Calculated properties

compound; system; theory; remark; result
slab model of the orthorhombic Pca21 ZrO₂ (100) surface (free-standing, 6 cation layers); top and bottom surfaces each with 1 NH replacing oxygen per 26 Å² cell, polar direction c; PBEsol on r2SCAN+rVV10 geometries; not checked against measurements; "surface energy γ (mean of both faces, relative to the crystal and free NH3 and H2O at 0 K) 2.11 J m⁻²; formation energy relative to bulk monoclinic P21/c and gas-phase NH₃ and H₂O at 0 K 617.0 meV per cation; E(parent bulk) − E(monoclinic P21/c bulk) 52.3 meV per cation; ΔE per O → NH substitution vs. the bare slab (NH₃ in, H₂O out, negative if favorable) 1.048 eV"
a free-standing (100) film of 6 cation layers cut from polar orthorhombic (Pca21) HfO2; polar axis c, with 1 H2O taken up on each face per 25 Å² cell; r2SCAN on r2SCAN+rVV10 geometries; the same calculation in r2SCAN+rVV10 missed its lab check; "surface energy γ (mean of both faces, relative to the crystal and free H2O at 0 K) 0.44 J m⁻²; total-energy change on adsorption per H₂O added to the pristine slab (negative if stabilizing) -1.990 eV"
free-standing (010) slab of monoclinic (P21/c) Hf₀.₅Zr₀.₅O₂ with 12 cation layers; Hf and Zr ordered on alternating planes, unpassivated; PBEsol on r2SCAN+rVV10 geometries; not checked against measurements; "surface energy γ (mean of both faces) 1.42 J m⁻²; energy above the bulk monoclinic (P21/c) polymorph 195.6 meV per cation; abs. face-to-face vacuum-level offset 0.06 eV"